DFT results

We ran GGA-PBEsol on Hf$_2$ScN [P6$_3$/mmc, No. 194] and found that its density of states N(E) averaged over approximately E$_F$ ± 0.2 eV is 1.034 states/eV per atom, its Voigt–Reuss–Hill shear modulus is 76.42 GPa, its Young's modulus (Voigt–Reuss–Hill average) is 190.8 GPa, its C11 is 257.6 GPa, its C12 is 77.06 GPa and its C13 is 57.48 GPa. We ran GGA-PBEsol on TaAu [Pmmn, No. 59] and found that its bulk modulus K is 218 GPa.